{"formula": "hexagonal Ru", "sg": "No. 194", "case": "randomly placed S atoms on Ru sites, defect-to-lattice-site ratio 3.1:100", "xc": "DFT (PBEsol)", "typical distance from S to the nearest S [Å]": 3.73, "typical distance from S to the nearest Ru [Å]": 2.34, "typical distance from Ru to the nearest Ru [Å]": 2.61}
{"formula": "cubic MgO", "sg": "No. 225", "case": "osmium incorporated on the magnesium sublattice (OsMg), charge +3, spin 3/2, about Oh symmetry, nucleus: O with 6 Mg at 2.08 to 2.14 Å, 3.6 Å from the atom with the most spin, mean of 8 alike", "xc": "r2SCAN on HSE06 geometries", "quadrupole coupling eQVzz/h of ¹⁷O [MHz]": -0.07, "net spin on the atom (in its Voronoi cell) [electrons]": 0.004}
{"formula": "cubic Dy₂O₃", "case": "interstitial aluminum (Alᵢ), chemical potentials referenced to the elemental phases", "xc": "r2SCAN with HSE06 band edges", "remark": "a lower state may be missing; an unsure finite-size correction; the guest's 4f shell is frozen; not checked against measurements", "formation energy with Fermi level in mid gap [eV]": -0.98}
{"formula": "Al(C₂H₅)F₂* on Al-terminated D0₂₃ (tI16) ZrAl₃(110)", "xc": "RPBE//rev-vdW-DF2", "remark": "the same calculation in rev-vdW-DF2 missed its lab check on binding energies", "harmonic free energy of adsorption at 10 Pa (200 °C) [eV]": 0.08, "harmonic free energy of adsorption at 10 Pa (300 °C) [eV]": 0.36, "harmonic free energy of adsorption at 10 Pa (400 °C) [eV]": 0.64}
{"formula": "3R-InSe", "case": "interstitial cobalt (Coᵢ)", "xc": "DD-RSH-CAM", "remark": "a lower state may be missing; a further charge may be stable; this method missed its lab check", "highest stable charge [e]": 2, "lowest stable charge [e]": 0.00}
{"formula": "cubic Y₂O₃", "case": "vacancy-zirconium pair (VO–ZrY), charge 0, spin 1/2, on the Y site with 6 O at a mean 2.28 Å, about C1 symmetry, nucleus: Y with 5 O at 2.22 to 2.35 Å, 3.76 Å from the atom with the most spin", "xc": "HSE06 hybrid DFT", "net spin on the atom (in its Voronoi cell) [electrons]": 0.038, "net s spin on the atom (in its PAW sphere) [electrons]": 0.003, "net p spin on the atom (in its PAW sphere) [electrons]": 0.010, "net d spin on the atom (in its PAW sphere) [electrons]": 0.008, "net f spin on the atom (in its PAW sphere) [electrons]": 0.001}
{"formula": "amorphous GaZnO_x (Ga/Zn = 5/1)", "case": "Ga atom (bonded to 4 O; 2.50 Å from the defect) at an O vacancy (charge +2; the missing O was bonded to 2 Ga and 1 Zn; nearest metals Ga at 1.8 Å, Zn at 2.4 Å, Ga at 2.5 Å, Ga at 3.2 Å and Ga at 3.5 Å)", "xc": "r2SCAN meta-GGA", "remark": "not checked against measurements; a learned potential made the glass; without the cell's charged background, about 0.2 eV higher per unit of positive charge; with the core hole its sign may differ", "initial-state Ga 1s binding-energy shift (relative to its element's mean in the defect-free film) [eV]": 0.32, "initial-state Ga 1s binding-energy shift (relative to the same atom without the defect) [eV]": 0.26}
{"formula": "elementary step *BOC(CH₃)(CHC(CH₃)(O)) → *acac + *B over Mo(111)", "case": "acac: acetylacetonate", "xc": "harmonic transition-state theory on r2SCAN+rVV10//rev-vdW-DF2", "remark": "the same calculation in rev-vdW-DF2 missed its lab check on barriers", "log10 of the forward rate constant in s⁻¹ (200 °C)": 3.3, "log10 of the forward rate constant in s⁻¹ (300 °C)": 5.0, "log10 of the forward rate constant in s⁻¹ (400 °C)": 6.1, "log10 of the backward rate constant in s⁻¹ (300 °C, per site at unit coverages)": 2.2}